At the GGA-PBEsol level, Ti₃Te₄ (C2/m, #12) shows a volume of 23 Å³ per atom.
At the OFR2 level, Zr₃B₂ (P4/mbm, #127) shows a density of states within about 0.2 eV of the Fermi level of 1.042 states/eV per atom.
According to GGA-PBEsol, ordered Mg₁.₅Cd₀.₅Ag (P4/mmm, #123) has a formation energy of -0.2 eV per atom.
According to SCAN0, AgSc₅Se₈ (I4̄, #82) has a computed smallest direct gap of 2.318 eV.
According to GGA-PBEsol, Np2Pd2In (P4/mbm) (remark: not the ground state) has a magnetic moment of 1.6 μB per atom.
According to HLE16, Cu2CdGeSeS3 (P1) has an electron effective mass of 0.26 electron masses.
According to PET-OMat-S (machine-learned potential), MnFe4Pd2Ni (P4/mmm) has a shear modulus (Hill average) of 89.66 GPa, a Young's modulus (Hill average) of 231.0 GPa, an elastic constant C11 of 350.0 GPa, an elastic constant C12 of 70.21 GPa, an elastic constant C13 of 127.0 GPa and an elastic constant C33 of 285.3 GPa.
At the r²SCAN level, AgGa2S3Cl (Cm) shows a bulk modulus of 34 GPa.